Simulation summary

PoGa2S4 in I4/m, No. 87 / DFT-PBEsol (remark: without LO-TO splitting) / ω_max(Γ): 393 cm^-1
OsRuFe2P8 in C2/m, No. 12 / WC / average electron effective mass: 1.17 mₑ